Computed values

crystal	space group	case	method	remark	result
RbSrCoH6	F-43m	-	r2SCAN shifted to the HSE06 gap	-	photon energy at which the direct absorption coefficient reaches 10 μm⁻¹ 5.89 eV; α_dir(589 nm) 0.00 per μm; ideal PCE at 0.5 μm absorber thickness (direct transitions only) 0.0 %
C12H12Cu3N8	P-1	-	r2SCAN+rVV10	-	average Bader volume per Cu atom 17.6 Å³; average Bader volume per C atom 9.4 Å³; average Bader volume per N atom 12.7 Å³; average Bader volume per H atom 5.6 Å³
Tm2MoSbO8	Cmmm	-	hybrid DFT (HSE06)	4f levels left out	calculated band gap 2.95 eV
Cs2CoBr4Cl2	Immm	-	r2SCAN+U+rVV10	-	magnitude of C_Q(Co) 104 MHz; Co NQR frequency ν_NQR (highest line) 22.3 MHz; Br-site V_zz 38.2 ×10²¹ V/m²; electric field gradient asymmetry η at the bromine nucleus 0.41; magnitude of C_Q(Br) 285 MHz; Br NQR frequency ν_NQR (highest line) 146 MHz
NpBr3	P6_3/m	-	r2SCAN+rVV10 shifted to the HSE06 gap	-	zero-frequency electronic refractive index 2.03; high-frequency dielectric constant ε_∞ 4.12; n at 589 nm 2.08; long-wavelength Δn 0.054; optical anisotropy Δn (589 nm) 0.060; Abbe coefficient 30
Li2OsO4	P-1	189Os nuclear gamma resonance (NGR) spectrum	DFT (r2SCAN)	-	Os IS (vs. 189Ir source) -1.04 mm/s
AlNpO3	R-3c	-	r2SCAN shifted to the HSE06 gap	-	zero-frequency electronic refractive index 2.13; high-frequency dielectric constant ε_∞ 4.54; n at 589 nm 2.20; long-wavelength Δn 0.015; optical anisotropy Δn (589 nm) 0.024; Abbe coefficient 15
Cs2KGdBr6	Fm-3m	155Gd nuclear gamma resonance (NGR) spectrum	r2SCAN+rVV10	-	Gd isomer shift relative to the SmPd3 source 0.50 mm/s; signed quadrupole coupling constant (QCC) of Gd 0.00 mm/s